compound & space group & case & method & remark & result \\
\hline
bixbyite diindium trioxide & - & In-site W adjacent to an O interstitial, charge +1, C1 symmetry & HSE06 at r2SCAN's lattice & - & O-W bond distance at the defect site 1.810 Å \\
free-standing h-BN monolayer with one B vacancy and one Mn adatom, at 6% biaxial tensile strain & - & - & rev-vdW-DF2 on r2SCAN+rVV10 geometries & the same calculation in r2SCAN+rVV10 missed its lab check & energy of the lowest-energy site referenced to the adatom on the pristine sheet -8.65 eV; saddle-point energy for permeation through the sheet, relative to an adatom on the pristine sheet -8.63 eV \\
substitutional potassium on an titanium site in a-Ti$_{38}$B$_{25}$N$_{37}$ & - & mean value over the sites sampled & DFT-r2SCAN & not checked against measurements; a learned potential made the glass & site-substitution energy against elemental bulk K and Ti 4.10 eV \\
O vacancy with added OH near the interface of SiO2 on Si(001) (model 2) & - & 0.8 Å into the Si from interface 1 & DFT-r2SCAN & one site in one model; a metastable level in HSE06; a lower structure may be missing; the same calculation in HSE06 missed its lab check & 0/-1 trap level above the silicon valence band edge 0.69 eV \\
GaN(0001) surface precovered with 3/4 ML OH and 1/4 ML H$_2$O atop Ga, with 3.8 HCl per nm² then adsorbed & - & removal of one surface atom as NH3(g), 1.05 nm² cell & RPBE//r2SCAN+rVV10 & not checked against measurements; a rebuilt layer, which a real surface needn't reach; an upper bound; the polar slab has an unscreened field; the starting surface has a lower form & removal energy at the easiest site found, with any ligands taken from the surface 0.80 eV \\
ZrB2 & P6/mmm & AlB2-type structure, in tension along [2-1-10], other stresses relaxed & DFT-r2SCAN & past the first instability in r2SCAN & stored elastic energy at 12.5% elongation 208.8 meV atom⁻¹; stored elastic energy at 15% elongation 285.0 meV atom⁻¹; stored elastic energy at 17.5% elongation 367.4 meV atom⁻¹; stored elastic energy at 20% elongation 454.0 meV atom⁻¹; stored elastic energy at 22.5% elongation 543.3 meV atom⁻¹; stored elastic energy at 25% elongation 633.8 meV atom⁻¹ \\
F_O in amorphous Ga-Zn oxide (Ga:Zn = 2:1) & - & - & HSE06 (relaxed in HSE06) & a learned potential made the glass; not checked against measurements; a lower hop is often missed; one hop doesn't show how mobile it is & site-to-site standard deviation of the lowest single-hop migration barrier of F in charge state +1 0.36 eV \\
wurtzite AlN containing 8.33 at.% yttrium relative to total cations & - & (0001) film at +2% biaxial strain, one quasi-random Al44Y4N48 cell, uniform polarization reversal through the layered hexagonal structure & r2SCAN+rVV10 & - & saddle-point volume per cation site 19.90 Å³; c/a at the transition state 1.364; calculated energy gap (at the transition state) 3.1 eV \\